Simulation summary

compound, case, theory, remark, result
"hydroxylated α-cristobalite SiO2(101) (single silanols, 4.9 OH/nm²)", "band of the antisymmetric Mo-C stretch of C bonded to Mo and O (mixed with the skeletal bend at C bonded to Mo and O; skeletal bend at Mo bonded to five C and O; 3 modes per cell) at the reacting site after the step Mo(CO)6 → Mo(CO)5* + CO, cell covering 1.6 square nanometres", r²SCAN+rVV10, the product may have lower forms, mean internuclear distance r of the bonds taking part in the stretch 2.052 Å; Cartesian spring constant between the bonded atoms along the internuclear axis 3.9 eV/Å²
hydroxylated m-HfO2(001) surface at a bridging OH coverage of 7.6 nm⁻², "band of the Mo-O stretch of O bonded to Hf and Mo (one mode per cell) at the reacting site before the step O-H* + O-MoO2Cl* → (O)2MoO2* + HCl (earlier: MoO2Cl2 binds at O-H and loses Cl as HCl), cell covering 1.1 square nanometres", rev-vdW-DF2, -, mean internuclear distance r of the bonds taking part in the stretch 1.761 Å
β-Si3N4(0001) with 6.0 NH2/nm² and 6.0 NH/nm², "band of the Si-N stretch of NH2 bonded to Hf and Si (the lower in wavenumber of 2 such; 2 modes per cell) at the reacting site before the step N-HfCl2(NH2)* + NH3 → N-HfCl(NH2)2* + HCl (earlier: HfCl4 binds at N-H and loses Cl as HCl, then NH3 replaces the grafted group's Cl with NH2, releasing HCl), cell covering 1.5 square nanometres", r²SCAN+rVV10, -, mean internuclear distance r of the bonds taking part in the stretch 1.770 Å; Cartesian spring constant between the bonded atoms along the internuclear axis 15.0 eV/Å²